Computed values

r²SCAN gives Ti at the coincidence interface of Mo(001) with TiN(001) (substituting on the most open Mo site, one solute atom per 0.79 nm², matched at 8:9 surface cells, rotated by 45°, TiN strained by -0.7% and -0.7%) (remark: not checked against measurements; an idealized interface, with no sites tried inside the TiN) an energy change on moving the solute from a substitutional site in bulk Mo to the segregation site of -0.25 eV.